Simulation summary

monoclinic hafnia, interstitial Au atom, charge +2, spin 1/2, about Ci symmetry, nucleus: Hf with 7 O at 2.02 to 2.32 Å, 3.32 Å from the atom with the most spin, mean of 2 alike
functional: DD-PBE0 on HSE06 geometries
remark: hardly checked against measurements for such a metal; this charge is never the stable one; the isotropic part lacks core polarization
¹⁷⁷Hf isotropic hyperfine parameter a$_{iso}$: -3.28 MHz
axial hyperfine constant b of hafnium-177 with A∥ = a + 2b: -0.10 MHz